Simulation summary

Calculations on RbTmBr4 (C2/c) with r2SCAN+rVV10 yield a field gradient Vzz (Rb) of 3.52 ×10²¹ V/m², a field gradient's asymmetry (Rb) of 0.85, a quadrupole coupling size (Rb) of 11.4 MHz and a highest NQR line (Rb) of 6.33 MHz.
Calculations on Tl2Pb2O3 (No. 15) with r²SCAN yield a field gradient Vzz (Tl) of 36.5 ×10²¹ V/m², a field gradient's asymmetry (Tl) of 0.83, a field gradient Vzz (Pb) of -38.9 ×10²¹ V/m² and a field gradient's asymmetry (Pb) of 0.72.